Simulation summary

We ran r2SCAN+rVV10 on Ge7F16 (space group Cc) and found that its elastic modulus c44 is 16.1 GPa, its elastic modulus c55 is 17.1 GPa, its elastic modulus c66 is 9.9 GPa, its elastic modulus c15 is -2.6 GPa, its elastic modulus c25 is -0.5 GPa and its elastic modulus c35 is 2.0 GPa.
We ran r2SCAN on La2PdAg3Sn4 (space group P-4m2) and found that its real part of the dielectric function at 633 nm is -3.2 and its ε″(633 nm) is 17.
We ran r2SCAN+rVV10 on C15H30O4 (space group P1, no. 1) and found that its bulk modulus is 15 GPa.
When ytterbium disilicide (space group P6/mmm, no. 191) is calculated with r2SCAN, the bulk modulus is 80 GPa.